| crystal | symmetry | system | functional | conduction band minimum below the vacuum level [eV] | observed |
|---|---|---|---|---|---|
| rhombohedral In₂GaAl₂P₅ (112̄0) | R3m, #160 | 8.0 Å thick | LAK | 3.89 | - |
| MoO₃-II | - | sheet, 1 ML | HSE06@PBE | 6.33 | MoO3 (Pnma): electron affinity = 6.4 eV |
| GeSc2SeTe3 | Imm2 | (010) surface, 8.7 Å film | DFT (PBE) | 4.15 | - |
| rhombohedral MgHgSeTe (112̄0) | R3m, #160 | 6.7 Å thick | DFT (PBEsol) | 3.92 | - |
| trigonal MnZnSe₂ (112̄0) | P3m1, #156 | 6.1 Å thick | DFT-LDA | 4.62 | - |
| rhombohedral InTe | R3m, #160 | sheet, 1 ML | r²SCAN+D3(BJ) | 3.76 | - |
| SiHfO4 | P4/nbm | (100) surface, 5.0 Å film | r2SCAN meta-GGA | 2.68 | - |
| zincblende SiGe (110) | - | H-passivated thin film, t = 7.9 Å | r2SCAN meta-GGA | 3.26 | - |
| T2-MgAl₂C₂ (101̄1) | - | 7.9 Å thick | PW91 | 2.01 | - |
| HfZr2S6 | P-3m1 | (11-20) surface, 9.4 Å film | r²SCAN+rVV10 | 4.91 | - |
| orthorhombic Ge₂N₂O (010) | Cmc2₁, #36 | 5.8 Å thick | DFT-LDA | 4.87 | - |
| monoclinic Si₂CGe (010) | Cm, #8 | 3.5 Å thick | DFT (PBE) | 3.93 | - |